First-principles data

NaIn2BiI6 (space group R3, rhombohedral) was studied in AM05, where its minimum optical phonon frequency ω_min at the Γ point (imaginary modes negative) equals 26.59 cm^-1. TaIrPdNi (space group I-4m2, tetragonal) was studied in r2SCAN (remark: without LO-TO splitting), where its highest phonon wavenumber at q = 0 (without LO–TO splitting) equals 211 cm^-1. Mn2CoZn (space group P4mm, tetragonal) (+1.5% biaxial strain in the (100) plane) was studied in rev-vdW-DF2, where its net spin moment equals 1.67 μB/atom. Within PBEsol+DMFT, HfRuAl2 (space group F-43m, cubic) is found to have a largest lasting magnetic moment of any d shell in the paramagnetic regime of 0.046 μ_B and an instantaneous d-shell moment (maximum over sites) of 1.467 μ_B. Within PBEsol, VW3 (space group Immm, orthorhombic) is found to have an enthalpy of formation of -0.08 eV per atom. AgIn2AsSe2 (space group I-4m2, tetragonal) was studied in PET-OMat-S (machine-learned potential), where its bulk modulus K equals 45 GPa. Ga3AlP4 (space group R3m, rhombohedral) was studied in HSEsol, where its calculated VBM–CBM gap equals 2.14 eV. Within r2SCAN, Ti2Ir (space group I4/mmm) is found to have a volume of 15.2 Å3/atom. Rb2LuSbTe4 (space group P2/m, monoclinic) was studied in PBEsol (remark: doubtful), where its mean clamped-ion dielectric constant equals 9.334 and its long-wavelength refractive index n∞ averaged over polarisation directions equals 3.055. Within SCAN+rVV10, GaAl6Sb4As3 (space group R3m, rhombohedral) (remark: doubtful: it includes the strain energy of another functional's geometry) is found to have an enthalpy of formation of -0.30 eV per atom. Within r2SCAN, K2HgPbO4 (space group P2/m, monoclinic) (remark: without LO-TO splitting) is found to have a highest phonon wavenumber at q = 0 (without LO–TO splitting) of 460 cm^-1. Rb2AuCl (space group R-3m, rhombohedral) was studied in BLYP, where its volume equals 43.8 Å3/atom.